DFT results

Formula & System & Theory & Remark & Result \\
\hline
reaction chd* → cyclo[CH2CHCHCHCHCH]* + H* on Rh(111) precovered with 1.3 hfac per nm² & 1.57 nm² cell, chd: 1,3-cyclohexadiene, hfac: hexafluoroacetylacetonate & r2SCAN+rVV10//rev-vdW-DF2 & the same calculation in rev-vdW-DF2 missed its lab check on clean surfaces' barriers; the slab's lower magnetic state isn't used & forward activation barrier from the adsorbed reactant 0.22 eV \\
the reaction SiH2CH3* → SiHCH3* + H* on Si-terminated HfSi(210) (axes b < c < a) & - & RPBE//rev-vdW-DF2 & - & forward activation barrier from the adsorbed reactant 0.30 eV \\
decomposition of MoF3* into MoF2* and F* over the Mo/Si-terminated (110) facet of MoSi2 in its tetragonal phase & - & r2SCAN+rVV10//rev-vdW-DF2 & the same calculation in rev-vdW-DF2 missed its lab check & forward activation barrier from the adsorbed reactant 0.88 eV \\
cleavage of chlorine from surface-bound AlH2Cl, with AlH2 and Cl both staying adsorbed, on Ni2Al3(10-11) terminated by aluminum & - & rev-vdW-DF2 & this method missed its lab check & forward activation barrier from the adsorbed reactant 0.21 eV; apparent activation energy relative to the gas-phase reactant -2.11 eV \\
reaction Co(acac)3* → Co(acac)2* + acac* on Co/Si-terminated CoSi2(110) & acac: acetylacetonate & rev-vdW-DF2 & this method missed its lab check; DFT didn't follow the whole path & forward activation barrier from the adsorbed reactant 0.74 eV; apparent activation energy relative to the gas-phase reactant -1.21 eV \\
the reaction Mo(cyclo[CCHCHCHCH])(Cp)* → Mo(Cp)* + cyclo[CCHCHCHCH]* on Si-terminated Mo5Si3(110) & - & r2SCAN+rVV10//rev-vdW-DF2 & the same calculation in rev-vdW-DF2 missed its lab check & forward activation barrier from the adsorbed reactant 0.98 eV \\
dissociation of adsorbed CH3C(CH2)NH into adsorbed CH2C(CH2)NH and H on the Hf/N-terminated HfN(100) surface & - & RPBE//rev-vdW-DF2 & - & forward activation barrier from the adsorbed reactant 1.28 eV \\
the reaction Al(C2H5)* → Al* + C2H5* on Al-terminated NiAl(100) & - & rev-vdW-DF2 & this method missed its lab check; the barrier may be too low, as DFT didn't follow the whole path & forward activation barrier from the adsorbed reactant 0.66 eV \\
dissociation of adsorbed Ru(acac)2(CO)2 into Ru(CH3C(O)CHC(CH2)O)(acac)(CO)2* and H* over Ru(0001) at a precoverage of 3.8 NH per nm² & 1.59 nm² cell, acac: acetylacetonate & optB88-vdW//rev-vdW-DF2 & the same calculation in rev-vdW-DF2 missed its lab check on clean surfaces' barriers & forward activation barrier from the adsorbed reactant 0.23 eV; transition-state energy relative to that on the clean surface, both referenced to the gas phase 0.65 eV \\
conversion of the ring species cyclo[C(CC)CCHCHCH]* to cyclo[C(CC)CCCHCH]* with release of H* onto Al/Ru-terminated RuAl(110) & - & RPBE//rev-vdW-DF2 & - & forward activation barrier from the adsorbed reactant 1.09 eV \\
dissociation of adsorbed SiH(CH3)3 into adsorbed Si(CH3)3 and H on (CH3)3CN-precovered Mo(110) (2.9 (CH3)3CN per nm²) & in-plane cell area 1.75 nm² & r2SCAN+rVV10//rev-vdW-DF2 & the same calculation in rev-vdW-DF2 missed its lab check on clean surfaces' barriers; the saddle is mainly another motion than the bond's breaking & forward activation barrier from the adsorbed reactant 0.39 eV \\
the reaction BHOC(CH3)(CHC(CH3)(O))* → BOC(CH3)(CHC(CH3)(O))* + H* on Ir(100) & - & r2SCAN+rVV10//rev-vdW-DF2 & the same calculation in rev-vdW-DF2 missed its lab check; the saddle is mainly another motion than the bond's breaking & forward activation barrier from the adsorbed reactant 0.14 eV \\
the reaction Si3H8* → SiH3SiH2SiH2* + H* on Co/Si-terminated CoSi(100) precovered with 3.4 CH2CHCH2 per nm² & 1.17 nm² cell & optB88-vdW//rev-vdW-DF2 & the same calculation in rev-vdW-DF2 missed its lab check on clean surfaces' barriers; the layer rearranges into a higher form than its reference, and a lower one may exist; it may split as it lands; the top lies below the separated reactants or products & forward activation barrier from the adsorbed reactant 0.08 eV \\
SiIOC(CH3)(CHC(CH3)(O))(a) → SiOC(CH3)(CHC(CH3)(O))(a) + I(a) over ScSi(010) (Sc/Si-terminated, axes c < a < b) & - & r2SCAN+rVV10//rev-vdW-DF2 & the same calculation in rev-vdW-DF2 missed its lab check & forward activation barrier from the adsorbed reactant 0.08 eV \\
the reaction Co(CH3CH(CH3)NCHCHNC(CH3)CH3)(iPr-dad)* → Co(iPr-dad)* + CH3CH(CH3)NCHCHNC(CH3)CH3* on Al/Co-terminated CoAl(110) & iPr-dad: 1,4-diisopropyl-1,4-diazabutadiene & rev-vdW-DF2 & this method missed its lab check; the program warned about an electronic state; the barrier may be far too high, as the path may not begin at the reactant's lowest pose & forward activation barrier from the adsorbed reactant 1.08 eV \\
SiH2I2(a) → SiH2I(a) + I(a) on Si-terminated Mo3Si(110) predosed to a coverage of 14.8 F atoms/nm² & in-plane cell area 1.35 nm² & optB88-vdW//rev-vdW-DF2 & the same calculation in rev-vdW-DF2 missed its lab check on clean surfaces' barriers; the surface itself rearranges; the layer rearranges into a lower form than its reference; an adsorbed state may be short-lived; it may split as it lands; the layer has a lower arrangement that the search missed; counts from the reactant's rearranged layer; the top may be too high, as its layer is in a higher form than the reactant's; may include a further rebuilding of the surface; only an estimate, as no saddle converged & forward activation barrier from the adsorbed reactant 2.56 eV \\
reaction Cu(hfac)(cod)* → Cu(CF3C(O)CC(CF3)O)(cod)* + H* on Al-terminated θ-CuAl2(001) precovered with 21.9 Cu per nm² & 1.83 nm² cell, cod: 1,5-cyclooctadiene, hfac: hexafluoroacetylacetonate & r2SCAN+rVV10//rev-vdW-DF2 & the same calculation in rev-vdW-DF2 missed its lab check on clean surfaces' barriers; the surface itself rearranges; the layer rearranges into a lower form than its reference; an adsorbed state may be short-lived; it may split as it lands; the barrier may be far too high, as the path may not begin at the reactant's lowest pose; counts from the reactant's rearranged layer; the top may be too high, as its layer is in a higher form than the reactant's; the layer is metastable & forward activation barrier from the adsorbed reactant 1.28 eV \\
elementary step *CHCHNH → *CHCHN + *H on the Ni/Si-terminated (010) facet of NiSi in the cell setting with b < a < c & - & optB88-vdW//rev-vdW-DF2 & the same calculation in rev-vdW-DF2 missed its lab check & forward activation barrier from the adsorbed reactant 1.17 eV \\
the reaction cyclo[CCHCHCHCHCH]* → cyclo[CCCHCHCHCH]* + H* on Si/Ti-terminated Ti5Si3(0001) & - & RPBE//rev-vdW-DF2 & the program warned about an electronic state & forward activation barrier from the adsorbed reactant 0.70 eV \\
cyclo[CH2CH2CH2CH2CH]* + * → cyclo[CH2CH2CH2CHCH]* + H* on Al/Cu-terminated CuAl(001) of the η2 phase, Miller indices referred to axes with b < c < a & - & rev-vdW-DF2 & this method missed its lab check & forward activation barrier from the adsorbed reactant 1.12 eV \\
Ti(CH3)Cl2* fragmentation step giving TiCl2* + CH3* on a TiN(100) slab with an N/Ti mixed termination & - & rev-vdW-DF2 & this method missed its lab check & forward activation barrier from the adsorbed reactant 1.23 eV \\
breakdown of CH3C(C)O already adsorbed on platinum (111) into CH3CO* and adsorbed C & - & RPBE//rev-vdW-DF2 & - & forward activation barrier from the adsorbed reactant 1.23 eV \\
reaction Si2Cl6* → SiCl2SiCl3* + Cl* on Si-terminated PtSi(011) (axes b < a < c) precovered with 3.8 PF3 per nm² & in-plane cell area 1.58 nm² & RPBE//rev-vdW-DF2 & the layer has a lower arrangement that the search missed; the surface itself rearranges; DFT didn't follow the whole path; the reactant is unbound in this method, so this means little & forward activation barrier from the adsorbed reactant 2.74 eV \\
Al–CH3CH(CH2)CH3 bond cleavage in Al(CH3CH(CH2)CH3)(CH3O)* to Al(CH3O)* + CH3CH(CH2)CH3* on the Al-terminated (110) surface of D023-ZrAl3 & - & rev-vdW-DF2 & this method missed its lab check & forward activation barrier from the adsorbed reactant 0.92 eV \\